{"formula": "Cs2LiEuBr6", "sg": "Fm-3m", "xc": "r2SCAN+rVV10", "Vzz(Cs) [×10²¹ V/m²]": -0.30, "ηQ(Cs)": 0.00, "magnitude of the Cs quadrupole coupling constant [MHz]": 0.024, "Cs NQR frequency ν_NQR (highest line) [MHz]": 0.005, "Vzz(Li) [×10²¹ V/m²]": 0.00, "Vzz(Br) [×10²¹ V/m²]": 10.0}
{"formula": "Sc6CuAg5", "sg": "Immm", "xc": "r2SCAN", "Vzz(Cu) [×10²¹ V/m²]": 0.41, "ηQ(Cu)": 0.46, "magnitude of the Cu quadrupole coupling constant [MHz]": 2.17, "Cu NQR frequency ν_NQR (highest line) [MHz]": 1.12}
{"formula": "Sr2MgCu2", "sg": "Immm", "xc": "r2SCAN", "Vzz(Sr) [×10²¹ V/m²]": 2.66, "ηQ(Sr)": 0.12, "magnitude of the Sr quadrupole coupling constant [MHz]": 19.7, "Sr NQR frequency ν_NQR (highest line) [MHz]": 3.27, "Vzz(Mg) [×10²¹ V/m²]": 1.05, "ηQ(Mg)": 0.68}
{"formula": "Fr2RbScAt6", "sg": "Fm-3m", "xc": "r2SCAN+rVV10", "Vzz(Fr) [×10²¹ V/m²]": 0.00, "Vzz(Rb) [×10²¹ V/m²]": 0.00, "Vzz(Sc) [×10²¹ V/m²]": 0.00, "Vzz(At) [×10²¹ V/m²]": 36.3, "ηQ(At)": 0.00}
{"formula": "Sc6BSe5", "sg": "C2/m", "xc": "r2SCAN", "Vzz(B) [×10²¹ V/m²]": -0.03}
{"formula": "TbPaSe4", "sg": "C2/m", "xc": "r2SCAN+rVV10", "Vzz(Pa) [×10²¹ V/m²]": 19.8, "ηQ(Pa)": 0.33}
{"formula": "NdIrIn2", "sg": "Cmcm", "xc": "r2SCAN", "Vzz(In) [×10²¹ V/m²]": 9.13, "ηQ(In)": 0.33, "magnitude of the In quadrupole coupling constant [MHz]": 171, "In NQR frequency ν_NQR (highest line) [MHz]": 28.2}
{"formula": "Mn3FeS4", "sg": "P-43m", "xc": "r2SCAN", "Vzz(S) [×10²¹ V/m²]": -2.08, "ηQ(S)": 0.09, "magnitude of the S quadrupole coupling constant [MHz]": 3.48, "S NQR frequency ν_NQR (highest line) [MHz]": 1.74}